Q: What does r2SCAN give for an In atom (bonded to 6 O; 3.02 Å from the defect) at interstitial H (charge -1; as H on metal; nearest metals Ga at 1.6 Å, Zn at 2.0 Å, Ga at 2.8 Å, In at 3.0 Å and Ga at 3.3 Å) in InGaZnO4 in the amorphous phase (remark: not checked against measurements; a learned potential made the glass; usually not the lowest form at this charge; includes a lasting rearrangement of the glass; without the cell's charged background, about 0.2 eV higher per unit of positive charge; with the core hole its sign may differ)?
A: The initial-state In 1s binding-energy shift (relative to its element's mean in the defect-free film) is 0.05 eV and the initial-state In 1s binding-energy shift (relative to the same atom without the defect) is 0.19 eV.